We ran PBEsol on HSE06 geometries on Fe_Si in zinc-blende SiC (3C polytype, charge +1, spin 1/2, about D2d symmetry, nucleus: Fe with 4 C at 1.89 to 1.90 Å, part of the defect and with the most spin) (remark: transition-metal guests' couplings missed their lab check; the ground state is unsure; may be spin-contaminated; not a gapped ground state in this method; the orbital term is left out, and may be large) and found that its isotropic ⁵⁷Fe hyperfine coupling constant A_iso is -9.75 MHz and its axial component T of the ⁵⁷Fe hyperfine tensor (A∥ = a_iso + 2T) is 5.08 MHz.